Computed values

crystal	space group	theory	calculated minimum vertical gap between the valence and conduction bands [eV]
In7P5Te3	R3m	r2SCAN+rVV10	0.76